DFT results

ferroelectric LiNbO₃ (R3c), Br-on-O substitution (BrO)
functional: DFT-r2SCAN
distance from the Br atom to its nearest neighbour, O (charge +7): 1.66 Å
displacement of the Br atom from the lattice site (charge +7): 2.05 Å
distance from the Br atom to its nearest neighbour, O (charge +5): 1.72 Å
displacement of the Br atom from the lattice site (charge +5): 1.54 Å
distance from the Br atom to its nearest neighbour, Li (charge +1): 2.27 Å
displacement of the Br atom from the lattice site (charge +1): 0.35 Å